First-principles data

a-InGaZnO4, In atom (bonded to 5 O; 2.22 Å from the defect) at an O vacancy (charge +2; the missing O was bonded to 3 In; nearest metals In at 2.1 Å, In at 2.2 Å, In at 2.2 Å, Zn at 3.0 Å and In at 3.2 Å); LAK on r2SCAN geometries (remark: such values missed their lab check, which had only other elements; a learned potential made the glass; the sign means little, as η is near 1); indium-115 quadrupolar coupling C_Q: 229 MHz